{"formula": "the gas-phase reaction Rh(allyl)(C2H4)2 + NH3 → Rh(NH2)(C2H4)2 + propene", "xc": "transition-state theory on CCSD(T)//PBE0-D3(BJ)", "remark": "not checked against measurements; the saddle lies below the separated products; the barrier from the reactants' complex may be much higher", "log10 k_eff (s⁻¹) per molecule at 100 Pa co-reactant pressure and 200 °C": -8.6, "log10 k_eff (s⁻¹) per molecule at 100 Pa co-reactant pressure and 300 °C": -6.8, "log10 k_eff (s⁻¹) per molecule at 100 Pa co-reactant pressure and 400 °C": -5.4}
{"formula": "pristine W(110)", "case": "N atom (bonded to C and N, and to W of the surface) of intact adsorbed 1,2,4-triazole, θ = 0.88 nm⁻²", "xc": "r2SCAN ΔSCF on r2SCAN+rVV10 geometries", "remark": "not checked against measurements", "core-level N 1s binding-energy shift (relative to N bonded to C and N in gaseous triazole, after adding the adsorbate-free surface's work function) [eV]": -2.14, "initial-state part of the N 1s shift (relative to N bonded to C and N in gaseous triazole, after adding the adsorbate-free surface's work function) [eV]": 1.35, "final-state (screening) part of the N 1s shift (relative to N bonded to C and N in gaseous triazole, after adding the adsorbate-free surface's work function) [eV]": -3.49}
{"formula": "amorphous InGaZnO4", "case": "Ga atom (bonded to 4 O; 3.55 Å from the defect) at interstitial H (charge +1; as a hydroxyl; nearest metals In at 2.6 Å, In at 2.7 Å, Ga at 3.0 Å, Ga at 3.0 Å and Zn at 3.4 Å)", "xc": "r²SCAN", "remark": "such values missed their lab check; a learned potential made the glass", "nuclear quadrupole coupling constant C_Q of ⁷¹Ga [MHz]": -8.8, "asymmetry parameter of the nuclear quadrupole interaction": 0.34}
{"formula": "a-In-Ga-Zn-O with an In:Ga:Zn atomic ratio of 2:1:3", "xc": "DD-PBE0", "remark": "a learned potential made the glass; larger cells give narrower gaps", "calculated gap measured between the tail states [eV]": 2.98}